First-principles data

crystal, space group, theory, remark, result, expt.
Ca₃As₂O₆, "R3̄, rhombohedral", DFT (r2SCAN), -, "a-axis lattice thermal conductivity at 300 K (r2SCAN, phonon BTE) 4.51 W/(m K); lattice thermal cond. κ_latt ∥ b (T = 300 K, r2SCAN, Boltzmann eq.) 4.51 W/(m K); κ_L along c at 300 K (r2SCAN-BTE) 3.74 W/(m K); Λ_50 at 300 K (phonon BTE, r2SCAN) 22.6 nm; direction-averaged phonon thermal conductivity of the isotopically pure crystal at 300 K from the Boltzmann transport equation with r2SCAN 4.26 W/(m K); r2SCAN BTE 4ph share of heat-carrying phonon scattering at T = 300 K 5.1 %", -
Re₂WHfN₆, "C222₁, orthorhombic", DFT (r2SCAN), -, "a-axis lattice thermal conductivity at 300 K (r2SCAN, phonon BTE) 48.24 W/(m K); lattice thermal cond. κ_latt ∥ b (T = 300 K, r2SCAN, Boltzmann eq.) 43.90 W/(m K); κ_L along c at 300 K (r2SCAN-BTE) 8.96 W/(m K); Λ_50 at 300 K (phonon BTE, r2SCAN) 72.7 nm; direction-averaged phonon thermal conductivity of the isotopically pure crystal at 300 K from the Boltzmann transport equation with r2SCAN 35.35 W/(m K); r2SCAN BTE 4ph share of heat-carrying phonon scattering at T = 300 K 3.7 %", -
Cd₃HgGeTe₆, "C2, monoclinic", DFT (r2SCAN), -, "a-axis lattice thermal conductivity at 300 K (r2SCAN, phonon BTE) 1.20 W/(m K); lattice thermal cond. κ_latt ∥ b (T = 300 K, r2SCAN, Boltzmann eq.) 0.82 W/(m K); κ_L along c at 300 K (r2SCAN-BTE) 1.21 W/(m K); Λ_50 at 300 K (phonon BTE, r2SCAN) 87.2 nm; direction-averaged phonon thermal conductivity of the isotopically pure crystal at 300 K from the Boltzmann transport equation with r2SCAN 1.08 W/(m K); r2SCAN BTE 4ph share of heat-carrying phonon scattering at T = 300 K 19.5 %", -
GaLa₂N₃, "C2/c, monoclinic", DFT (r2SCAN), -, "a-axis lattice thermal conductivity at 300 K (r2SCAN, phonon BTE) 2.72 W/(m K); lattice thermal cond. κ_latt ∥ b (T = 300 K, r2SCAN, Boltzmann eq.) 2.64 W/(m K); κ_L along c at 300 K (r2SCAN-BTE) 2.81 W/(m K); Λ_50 at 300 K (phonon BTE, r2SCAN) 30.5 nm; direction-averaged phonon thermal conductivity of the isotopically pure crystal at 300 K from the Boltzmann transport equation with r2SCAN 2.73 W/(m K); r2SCAN BTE 4ph share of heat-carrying phonon scattering at T = 300 K 8.7 %", -
BiCa₂, "I4/mmm, tetragonal", r²SCAN+rVV10, -, "a-axis lattice thermal conductivity at 300 K (r2SCAN, phonon BTE) 3.13 W/(m K); lattice thermal cond. κ_latt ∥ b (T = 300 K, r2SCAN, Boltzmann eq.) 3.13 W/(m K); κ_L along c at 300 K (r2SCAN-BTE) 2.59 W/(m K); Λ_50 at 300 K (phonon BTE, r2SCAN) 35.6 nm; direction-averaged phonon thermal conductivity of the isotopically pure crystal at 300 K from the Boltzmann transport equation with r2SCAN 2.97 W/(m K); r2SCAN BTE 4ph share of heat-carrying phonon scattering at T = 300 K 7.2 %", -
Ga4SnSb2Se, I-42m, r²SCAN+rVV10, -, "a-axis lattice thermal conductivity at 300 K (r2SCAN, phonon BTE) 11.65 W/(m K); lattice thermal cond. κ_latt ∥ b (T = 300 K, r2SCAN, Boltzmann eq.) 11.65 W/(m K); κ_L along c at 300 K (r2SCAN-BTE) 9.62 W/(m K); Λ_50 at 300 K (phonon BTE, r2SCAN) 152.2 nm; direction-averaged phonon thermal conductivity of the isotopically pure crystal at 300 K from the Boltzmann transport equation with r2SCAN 11.17 W/(m K); r2SCAN BTE 4ph share of heat-carrying phonon scattering at T = 300 K 12.8 %", -
VMg₃S₄, "P6̄m2, hexagonal", r²SCAN+rVV10, without scattering by spins, "a-axis lattice thermal conductivity at 300 K (r2SCAN, phonon BTE) 8.69 W/(m K); lattice thermal cond. κ_latt ∥ b (T = 300 K, r2SCAN, Boltzmann eq.) 8.69 W/(m K); κ_L along c at 300 K (r2SCAN-BTE) 5.94 W/(m K); direction-averaged phonon thermal conductivity of the isotopically pure crystal at 300 K from the Boltzmann transport equation with r2SCAN 8.03 W/(m K); r2SCAN Boltzmann-transport lattice thermal conductivity κ_l along the best-conducting direction at 300 K 8.69 W/(m K)", -
Al₂BeSiO₆, "Pnma, orthorhombic", DFT (r2SCAN), -, "a-axis lattice thermal conductivity at 300 K (r2SCAN, phonon BTE) 20.92 W/(m K); lattice thermal cond. κ_latt ∥ b (T = 300 K, r2SCAN, Boltzmann eq.) 16.08 W/(m K); κ_L along c at 300 K (r2SCAN-BTE) 15.65 W/(m K); Λ_50 at 300 K (phonon BTE, r2SCAN) 37.7 nm; direction-averaged phonon thermal conductivity of the isotopically pure crystal at 300 K from the Boltzmann transport equation with r2SCAN 17.71 W/(m K); r2SCAN BTE 4ph share of heat-carrying phonon scattering at T = 300 K 3.2 %", -
SnHfRb₂Cs₆O₈, "Pc, monoclinic", DFT (r2SCAN), -, "a-axis lattice thermal conductivity at 300 K (r2SCAN, phonon BTE) 0.54 W/(m K); lattice thermal cond. κ_latt ∥ b (T = 300 K, r2SCAN, Boltzmann eq.) 0.53 W/(m K); κ_L along c at 300 K (r2SCAN-BTE) 0.59 W/(m K); Λ_50 at 300 K (phonon BTE, r2SCAN) 11.2 nm; direction-averaged phonon thermal conductivity of the isotopically pure crystal at 300 K from the Boltzmann transport equation with r2SCAN 0.55 W/(m K); r2SCAN BTE 4ph share of heat-carrying phonon scattering at T = 300 K 18.0 %", -
ordered NaTa₀.₅Nb₀.₅O₂, "Pmma, orthorhombic", DFT (r2SCAN), -, "a-axis lattice thermal conductivity at 300 K (r2SCAN, phonon BTE) 6.51 W/(m K); lattice thermal cond. κ_latt ∥ b (T = 300 K, r2SCAN, Boltzmann eq.) 41.93 W/(m K); κ_L along c at 300 K (r2SCAN-BTE) 27.33 W/(m K); Λ_50 at 300 K (phonon BTE, r2SCAN) 61.6 nm; direction-averaged phonon thermal conductivity of the isotopically pure crystal at 300 K from the Boltzmann transport equation with r2SCAN 25.27 W/(m K); r2SCAN BTE 4ph share of heat-carrying phonon scattering at T = 300 K 5.0 %", -
CdZnSb4, P21/c, r²SCAN+rVV10, -, "a-axis lattice thermal conductivity at 300 K (r2SCAN, phonon BTE) 3.64 W/(m K); lattice thermal cond. κ_latt ∥ b (T = 300 K, r2SCAN, Boltzmann eq.) 3.69 W/(m K); κ_L along c at 300 K (r2SCAN-BTE) 5.07 W/(m K); Λ_50 at 300 K (phonon BTE, r2SCAN) 155.8 nm; direction-averaged phonon thermal conductivity of the isotopically pure crystal at 300 K from the Boltzmann transport equation with r2SCAN 4.14 W/(m K); r2SCAN BTE 4ph share of heat-carrying phonon scattering at T = 300 K 12.1 %", -
SnTiRu₂, "P6₃/mmc, hexagonal", r²SCAN+rVV10, "without scattering by electrons; metallic, and in good metals electrons carry most of the heat; the lattice part leaves out scattering by electrons, so may be too high", "a-axis lattice thermal conductivity at 300 K (r2SCAN, phonon BTE) 4.23 W/(m K); lattice thermal cond. κ_latt ∥ b (T = 300 K, r2SCAN, Boltzmann eq.) 4.23 W/(m K); κ_L along c at 300 K (r2SCAN-BTE) 3.58 W/(m K); direction-averaged phonon thermal conductivity of the isotopically pure crystal at 300 K from the Boltzmann transport equation with r2SCAN 4.06 W/(m K); r2SCAN Boltzmann-transport lattice thermal conductivity κ_l along the best-conducting direction at 300 K 4.23 W/(m K)", -
Mn₂BaAs₂, "I4/mmm, tetragonal", DFT (r2SCAN), without scattering by spins, "a-axis lattice thermal conductivity at 300 K (r2SCAN, phonon BTE) 4.81 W/(m K); lattice thermal cond. κ_latt ∥ b (T = 300 K, r2SCAN, Boltzmann eq.) 4.81 W/(m K); κ_L along c at 300 K (r2SCAN-BTE) 2.59 W/(m K); direction-averaged phonon thermal conductivity of the isotopically pure crystal at 300 K from the Boltzmann transport equation with r2SCAN 4.08 W/(m K); r2SCAN Boltzmann-transport lattice thermal conductivity κ_l along the best-conducting direction at 300 K 4.81 W/(m K)", -
MgBeS2, I-42d, DFT (r2SCAN), -, "a-axis lattice thermal conductivity at 300 K (r2SCAN, phonon BTE) 25.51 W/(m K); lattice thermal cond. κ_latt ∥ b (T = 300 K, r2SCAN, Boltzmann eq.) 25.51 W/(m K); κ_L along c at 300 K (r2SCAN-BTE) 21.43 W/(m K); Λ_50 at 300 K (phonon BTE, r2SCAN) 93.7 nm; direction-averaged phonon thermal conductivity of the isotopically pure crystal at 300 K from the Boltzmann transport equation with r2SCAN 25.02 W/(m K); r2SCAN BTE 4ph share of heat-carrying phonon scattering at T = 300 K 6.0 %", -
ordered Ga₀.₂₅Al₀.₇₅As, "P4̄3m, cubic", DFT (r2SCAN), -, "a-axis lattice thermal conductivity at 300 K (r2SCAN, phonon BTE) 48.58 W/(m K); lattice thermal cond. κ_latt ∥ b (T = 300 K, r2SCAN, Boltzmann eq.) 48.58 W/(m K); κ_L along c at 300 K (r2SCAN-BTE) 48.58 W/(m K); Λ_50 at 300 K (phonon BTE, r2SCAN) 297.7 nm; direction-averaged phonon thermal conductivity of the isotopically pure crystal at 300 K from the Boltzmann transport equation with r2SCAN 49.37 W/(m K); r2SCAN BTE 4ph share of heat-carrying phonon scattering at T = 300 K 11.2 %", -
SnGa₂CdP₄, "Pc, monoclinic", r²SCAN+rVV10, -, "a-axis lattice thermal conductivity at 300 K (r2SCAN, phonon BTE) 25.45 W/(m K); lattice thermal cond. κ_latt ∥ b (T = 300 K, r2SCAN, Boltzmann eq.) 21.97 W/(m K); κ_L along c at 300 K (r2SCAN-BTE) 22.91 W/(m K); Λ_50 at 300 K (phonon BTE, r2SCAN) 461.8 nm; direction-averaged phonon thermal conductivity of the isotopically pure crystal at 300 K from the Boltzmann transport equation with r2SCAN 24.99 W/(m K); r2SCAN BTE 4ph share of heat-carrying phonon scattering at T = 300 K 14.1 %", -
Mg₆LuKS₈, "R3̄m, rhombohedral", DFT (r2SCAN), -, "a-axis lattice thermal conductivity at 300 K (r2SCAN, phonon BTE) 13.15 W/(m K); lattice thermal cond. κ_latt ∥ b (T = 300 K, r2SCAN, Boltzmann eq.) 13.15 W/(m K); κ_L along c at 300 K (r2SCAN-BTE) 2.47 W/(m K); Λ_50 at 300 K (phonon BTE, r2SCAN) 30.0 nm; direction-averaged phonon thermal conductivity of the isotopically pure crystal at 300 K from the Boltzmann transport equation with r2SCAN 9.93 W/(m K); r2SCAN BTE 4ph share of heat-carrying phonon scattering at T = 300 K 11.0 %", -
Be2SnSiP4, I-4, DFT (r2SCAN), -, "a-axis lattice thermal conductivity at 300 K (r2SCAN, phonon BTE) 46.24 W/(m K); lattice thermal cond. κ_latt ∥ b (T = 300 K, r2SCAN, Boltzmann eq.) 46.24 W/(m K); κ_L along c at 300 K (r2SCAN-BTE) 36.88 W/(m K); Λ_50 at 300 K (phonon BTE, r2SCAN) 511.4 nm; direction-averaged phonon thermal conductivity of the isotopically pure crystal at 300 K from the Boltzmann transport equation with r2SCAN 47.48 W/(m K); r2SCAN BTE 4ph share of heat-carrying phonon scattering at T = 300 K 4.7 %", -
ordered Hf₀.₅Ti₀.₅O₂, "P1̄, triclinic", DFT (r2SCAN), -, "a-axis lattice thermal conductivity at 300 K (r2SCAN, phonon BTE) 5.72 W/(m K); lattice thermal cond. κ_latt ∥ b (T = 300 K, r2SCAN, Boltzmann eq.) 6.01 W/(m K); κ_L along c at 300 K (r2SCAN-BTE) 4.34 W/(m K); Λ_50 at 300 K (phonon BTE, r2SCAN) 25.0 nm; direction-averaged phonon thermal conductivity of the isotopically pure crystal at 300 K from the Boltzmann transport equation with r2SCAN 5.40 W/(m K); r2SCAN BTE 4ph share of heat-carrying phonon scattering at T = 300 K 4.3 %", -
YGe2Si6O, R-3m, DFT (r2SCAN), -, "a-axis lattice thermal conductivity at 300 K (r2SCAN, phonon BTE) 32.28 W/(m K); lattice thermal cond. κ_latt ∥ b (T = 300 K, r2SCAN, Boltzmann eq.) 32.28 W/(m K); κ_L along c at 300 K (r2SCAN-BTE) 11.02 W/(m K); Λ_50 at 300 K (phonon BTE, r2SCAN) 77.6 nm; direction-averaged phonon thermal conductivity of the isotopically pure crystal at 300 K from the Boltzmann transport equation with r2SCAN 27.82 W/(m K); r2SCAN BTE 4ph share of heat-carrying phonon scattering at T = 300 K 5.3 %", -
Be₂MgO₃, "Pbcn, orthorhombic", DFT (r2SCAN), -, "a-axis lattice thermal conductivity at 300 K (r2SCAN, phonon BTE) 15.42 W/(m K); lattice thermal cond. κ_latt ∥ b (T = 300 K, r2SCAN, Boltzmann eq.) 17.67 W/(m K); κ_L along c at 300 K (r2SCAN-BTE) 17.24 W/(m K); Λ_50 at 300 K (phonon BTE, r2SCAN) 66.9 nm; direction-averaged phonon thermal conductivity of the isotopically pure crystal at 300 K from the Boltzmann transport equation with r2SCAN 16.99 W/(m K); r2SCAN BTE 4ph share of heat-carrying phonon scattering at T = 300 K 8.8 %", -
ordered Mg₀.₅Zn₀.₅Se, "P4̄m2, tetragonal", r²SCAN+rVV10, -, "a-axis lattice thermal conductivity at 300 K (r2SCAN, phonon BTE) 15.90 W/(m K); lattice thermal cond. κ_latt ∥ b (T = 300 K, r2SCAN, Boltzmann eq.) 15.90 W/(m K); κ_L along c at 300 K (r2SCAN-BTE) 13.97 W/(m K); Λ_50 at 300 K (phonon BTE, r2SCAN) 108.6 nm; direction-averaged phonon thermal conductivity of the isotopically pure crystal at 300 K from the Boltzmann transport equation with r2SCAN 16.20 W/(m K); r2SCAN BTE 4ph share of heat-carrying phonon scattering at T = 300 K 18.0 %", -
GaN, "P4₂/mnm, tetragonal", DFT (r2SCAN), -, "a-axis lattice thermal conductivity at 300 K (r2SCAN, phonon BTE) 137.93 W/(m K); lattice thermal cond. κ_latt ∥ b (T = 300 K, r2SCAN, Boltzmann eq.) 137.93 W/(m K); κ_L along c at 300 K (r2SCAN-BTE) 197.92 W/(m K); Λ_50 at 300 K (phonon BTE, r2SCAN) 756.7 nm; direction-averaged phonon thermal conductivity of the isotopically pure crystal at 300 K from the Boltzmann transport equation with r2SCAN 169.94 W/(m K); r2SCAN BTE 4ph share of heat-carrying phonon scattering at T = 300 K 4.7 %", "GaN (P63mc): thermal conductivity = 2 W/(cm K), or 200 W/(m K) (single crystal, 1e+18 carriers per cm³, in the basal plane, 298 K, n-type, laser flash); GaN (wurtzite, P63mc): thermal conductivity = 225 W/(m K) (along c, low defect density, natural isotopes)"
ordered Hg₀.₂₅Cd₀.₇₅Se, "P4̄m2, tetragonal", r²SCAN+rVV10, -, "a-axis lattice thermal conductivity at 300 K (r2SCAN, phonon BTE) 0.97 W/(m K); lattice thermal cond. κ_latt ∥ b (T = 300 K, r2SCAN, Boltzmann eq.) 0.97 W/(m K); κ_L along c at 300 K (r2SCAN-BTE) 0.62 W/(m K); Λ_50 at 300 K (phonon BTE, r2SCAN) 6.6 nm; direction-averaged phonon thermal conductivity of the isotopically pure crystal at 300 K from the Boltzmann transport equation with r2SCAN 0.86 W/(m K); four-phonon contribution to the total scattering rate of heat-carrying phonons at 300 K (dispersion-corrected r2SCAN) 36 %", -
Ag3Cd3Ga11Te20, R3, r²SCAN+rVV10, -, "a-axis lattice thermal conductivity at 300 K (r2SCAN, phonon BTE) 0.93 W/(m K); lattice thermal cond. κ_latt ∥ b (T = 300 K, r2SCAN, Boltzmann eq.) 0.93 W/(m K); κ_L along c at 300 K (r2SCAN-BTE) 1.00 W/(m K); Λ_50 at 300 K (phonon BTE, r2SCAN) 156.4 nm; direction-averaged phonon thermal conductivity of the isotopically pure crystal at 300 K from the Boltzmann transport equation with r2SCAN 0.96 W/(m K); r2SCAN BTE 4ph share of heat-carrying phonon scattering at T = 300 K 16.4 %", -
HfEr₂S₅, "C2/m, monoclinic", r²SCAN+rVV10, -, "a-axis lattice thermal conductivity at 300 K (r2SCAN, phonon BTE) 4.60 W/(m K); lattice thermal cond. κ_latt ∥ b (T = 300 K, r2SCAN, Boltzmann eq.) 3.06 W/(m K); κ_L along c at 300 K (r2SCAN-BTE) 2.29 W/(m K); Λ_50 at 300 K (phonon BTE, r2SCAN) 49.0 nm; direction-averaged phonon thermal conductivity of the isotopically pure crystal at 300 K from the Boltzmann transport equation with r2SCAN 3.23 W/(m K); r2SCAN BTE 4ph share of heat-carrying phonon scattering at T = 300 K 5.0 %", -
Cs₃AsTe₃, "P2₁/m, monoclinic", r²SCAN+rVV10, -, "a-axis lattice thermal conductivity at 300 K (r2SCAN, phonon BTE) 0.40 W/(m K); lattice thermal cond. κ_latt ∥ b (T = 300 K, r2SCAN, Boltzmann eq.) 0.26 W/(m K); κ_L along c at 300 K (r2SCAN-BTE) 0.33 W/(m K); Λ_50 at 300 K (phonon BTE, r2SCAN) 5.5 nm; direction-averaged phonon thermal conductivity of the isotopically pure crystal at 300 K from the Boltzmann transport equation with r2SCAN 0.33 W/(m K); r2SCAN BTE 4ph share of heat-carrying phonon scattering at T = 300 K 15.6 %", -
Al₆Be₆C₃Se₅S₄, "P1, triclinic", DFT (r2SCAN), -, "a-axis lattice thermal conductivity at 300 K (r2SCAN, phonon BTE) 22.39 W/(m K); lattice thermal cond. κ_latt ∥ b (T = 300 K, r2SCAN, Boltzmann eq.) 23.20 W/(m K); κ_L along c at 300 K (r2SCAN-BTE) 15.33 W/(m K); Λ_50 at 300 K (phonon BTE, r2SCAN) 130.3 nm; direction-averaged phonon thermal conductivity of the isotopically pure crystal at 300 K from the Boltzmann transport equation with r2SCAN 22.29 W/(m K); r2SCAN BTE 4ph share of heat-carrying phonon scattering at T = 300 K 3.0 %", -
CaPt3O6, Immm, DFT (r2SCAN), without scattering by electrons, "a-axis lattice thermal conductivity at 300 K (r2SCAN, phonon BTE) 37.67 W/(m K); lattice thermal cond. κ_latt ∥ b (T = 300 K, r2SCAN, Boltzmann eq.) 7.51 W/(m K); κ_L along c at 300 K (r2SCAN-BTE) 11.25 W/(m K); direction-averaged phonon thermal conductivity of the isotopically pure crystal at 300 K from the Boltzmann transport equation with r2SCAN 19.06 W/(m K); r2SCAN Boltzmann-transport lattice thermal conductivity κ_l along the best-conducting direction at 300 K 37.67 W/(m K)", -
Ga₄GeSb₂Se, "I4̄2m, tetragonal", r²SCAN+rVV10, -, "a-axis lattice thermal conductivity at 300 K (r2SCAN, phonon BTE) 10.28 W/(m K); lattice thermal cond. κ_latt ∥ b (T = 300 K, r2SCAN, Boltzmann eq.) 10.28 W/(m K); κ_L along c at 300 K (r2SCAN-BTE) 9.36 W/(m K); Λ_50 at 300 K (phonon BTE, r2SCAN) 99.8 nm; direction-averaged phonon thermal conductivity of the isotopically pure crystal at 300 K from the Boltzmann transport equation with r2SCAN 10.15 W/(m K); r2SCAN BTE 4ph share of heat-carrying phonon scattering at T = 300 K 10.7 %", -
IrRu₃Sn₆LaTe₆, "R3̄, rhombohedral", DFT (r2SCAN), -, "a-axis lattice thermal conductivity at 300 K (r2SCAN, phonon BTE) 0.82 W/(m K); lattice thermal cond. κ_latt ∥ b (T = 300 K, r2SCAN, Boltzmann eq.) 0.82 W/(m K); κ_L along c at 300 K (r2SCAN-BTE) 0.89 W/(m K); Λ_50 at 300 K (phonon BTE, r2SCAN) 2.9 nm; direction-averaged phonon thermal conductivity of the isotopically pure crystal at 300 K from the Boltzmann transport equation with r2SCAN 0.87 W/(m K); r2SCAN BTE 4ph share of heat-carrying phonon scattering at T = 300 K 20.0 %", -
MoYN₃, "C2/c, monoclinic", DFT (r2SCAN), -, "a-axis lattice thermal conductivity at 300 K (r2SCAN, phonon BTE) 5.24 W/(m K); lattice thermal cond. κ_latt ∥ b (T = 300 K, r2SCAN, Boltzmann eq.) 4.22 W/(m K); κ_L along c at 300 K (r2SCAN-BTE) 8.33 W/(m K); Λ_50 at 300 K (phonon BTE, r2SCAN) 30.4 nm; direction-averaged phonon thermal conductivity of the isotopically pure crystal at 300 K from the Boltzmann transport equation with r2SCAN 6.06 W/(m K); r2SCAN BTE 4ph share of heat-carrying phonon scattering at T = 300 K 4.9 %", -